Task: estimate the HSE06 result for TlInSnTe4 (space group I222).
Answer: theoretical smallest direct band-gap energy E_g,dir 1.43 eV

Task: estimate the PBEsol result for SrHg2Cd (space group Fm-3m).
Answer: volume per atom 25 Å3/atom

Q: What does HSE06 give for Hg3ZrSe2Br6 (space group C2/c)?
A: The theoretical smallest direct band-gap energy E_g,dir is 3.22 eV.

Q: What does r2SCAN give for NbSiP (space group P4/nmm)?
A: The bulk resistivity at room temperature is 50 micro-ohm cm.